Simulation summary

With r²SCAN+rVV10 on r²SCAN geometries, we obtain for the recoil ejection of Cl from the surface of clean Si(100)-p(2×2) buckled-dimer surface after addition of 5.1 Cl atoms per nm² (1.18 nm² slab at 0 K, outermost Cl launched along the outward normal, 1 bond to substrate Si) (remark: the same calculation in r2SCAN missed its lab check on differences between elements' cohesive energies) a frozen-geometry removal energy E_rem of neutral Cl of 4.18 eV.